Calculated properties

With DFT-r2SCAN, we obtain for Al3Sc (L12, Cu3Au structure type), Σ5 (210)[001] symmetric tilt GB, Zn on Al site (most stable site, one solute atom per 1.12 nm²) a shortest Zn-Al distance from the solute of 2.51 Å, a shortest Zn-Sc distance from the solute of 2.85 Å, a Bader charge of the Zn solute of -1.40 e and a Voronoi volume of the Zn solute of 16.6 Å³.